Compound; Symmetry; Case; Method; Remark; Result
Sc₂AlF₉; #164; -0.8% equibiaxial strain in (0001); DFT (PBEsol); -; "lowest optical phonon frequency at Γ (imaginary shown as negative) 52.43 1/cm; mean electronic dielectric constant ε∞ 2.160; isotropically averaged refractive index n(λ → ∞) 1.470; refractive index difference ne − no 0.008"
RbCsY2Se4; P-6m2; -; r2SCAN meta-GGA; -; orientationally averaged effective hole mass (harmonic average) 0.644 mₑ
NaLaIn₂Br₆; #146; -; r2SCAN meta-GGA; doubtful; orientationally averaged effective hole mass (harmonic average) 3.708 mₑ
Ru3IrGeSi3; R3; -; r2SCAN+rVV10; -; ΔHf -0.53 eV per atom
YPdZn; #63; -; r2SCAN meta-GGA; -; "electron-phonon coupling constant λ 0.375; average distance an electron travels between collisions at 300 K 7.847 nm"
Cs₂MoOCl₅; #107; -; DFT-LDA; -; magnetization M 0.11 μ_B/atom
BaPdAs; #187; -; DFT (PBEsol); -; ΔHf -0.95 eV per atom
AgAuS2; C2/m; +1% uniaxial strain along [100]; HSE06+D3(BJ); doubtful; calculated band gap 0.64 eV
Nb₂CSi; #44; -; DFT (PBEsol); doubtful: the cells may differ in a second way, such as a distortion that only some of them made, so their differences needn't come from the stated change; "electronic density of states near the Fermi level (within about 0.2 eV) 0.388 states/eV per atom; mean carrier speed at the Fermi energy 2.692 10⁵ m/s; Drude plasma energy ħω_p averaged over directions 2.352 eV; orientationally averaged ρλ figure of merit 23.79 10⁻¹⁶ Ω m²"
MgThI₆; #162; -; BEEF-vdW; -; volume 48.8 Å³/atom
SrCuTeF; #129; -; DFT (PBEsol); -; static relative permittivity 13.6
RbAgBr₂; #166; -; DFT (PBEsol); -; static relative permittivity 8.4